ordered MoS1.25Se0.25Te0.5 (Cm) by r²SCAN+D3(BJ) → calculated lowest direct bandgap 1.082 eV
In2Al3As5 (R3m), (11-20) surface, 4.1 Å film by LDA → calculated lowest direct bandgap 1.906 eV